Calculations on a mercury substitutional on aluminum (next to 1 As and 3 P) in ordered AlP<sub>0.75</sub>As<sub>0.25</sub> (space group Amm2, no. 38) (substitution level 1/16) with LDA (remark: doubtful: it includes the strain energy of another functional's geometry) yield a substitutional energy of 2.2 eV. Calculations on neodymium nickel oxide (Nd<sub>2</sub>NiO<sub>4</sub>) (space group I4/mmm, no. 139) with PBEsol yield a unit-cell parameter a of 3.828 angstrom and a cell parameter along the c axis of 11.86 angstrom. When it is measured, a = 3.81, c = 12.31 Å (K2MgF4 type). Calculations on InGa3AlPAs4 (space group Cm) with PET-OMat-S (machine-learned potential) yield a longitudinal sound velocity v<sub>l</sub> (polycrystalline) of 4.812 km/s, an isotropic aggregate V<sub>S</sub> of 2.770 km/s and a Θ<sub>D</sub> (elastic) of 316.7 K. With LDA, we obtain for a (10-10) film of Ru (thickness ~9 Å, Co replacing the outermost Ru atoms) a net spin moment of 0.4 μB/atom. Calculations on a niobium substitutional on tungsten in a sheet of Cu<sub>2</sub>WP<sub>2</sub>Cl<sub>2</sub> (substitution level 1/4) with HSE06 (remark: doubtful) yield an E<sub>vac</sub> − E<sub>CBM</sub> of 3.9 eV. Calculations on a (100) film of titanium selenide (TiSe) (thickness ~10 Å, B replacing the outermost Se atoms) with PBE yield a net spin moment of 0.1 μB/atom. With PBEsol, we obtain for the (10-10) facet of BiPd intermetallic (space group P6<sub>3</sub>/mmc, no. 194) (14.7 Å slab) a WF of 4.2 eV. With PBE, we obtain for the (001) surface of KFeSe2 (space group C2/c) (7.8 Å film) (remark: not the ground state) a WF of 4.5 eV.